{"compound": "Sr5TeS3Se", "space_group": "Cm", "method": "DFT (r2SCAN)", "longitudinal sound velocity vl (polycrystalline) [km/s]": 4.593, "isotropic aggregate VS [km/s]": 2.728, "elastic Debye temperature θD [K]": 288.9}
{"compound": "Au₂K₂SeS", "space_group": "Pmc2₁", "method": "DFT (PBEsol)", "longitudinal sound velocity vl (polycrystalline) [km/s]": 1.848, "isotropic aggregate VS [km/s]": 0.915, "elastic Debye temperature θD [K]": 96.67}
{"compound": "Al₂Ga₃InSb₆", "space_group": "C222", "method": "DFT (PBEsol)", "longitudinal sound velocity vl (polycrystalline) [km/s]": 4.144, "isotropic aggregate VS [km/s]": 2.345, "elastic Debye temperature θD [K]": 250.8}
{"compound": "PtPdBa₈P₂", "space_group": "C2/m", "method": "DFT (PBEsol)", "longitudinal sound velocity vl (polycrystalline) [km/s]": 2.146, "isotropic aggregate VS [km/s]": 1.064, "elastic Debye temperature θD [K]": 99.35}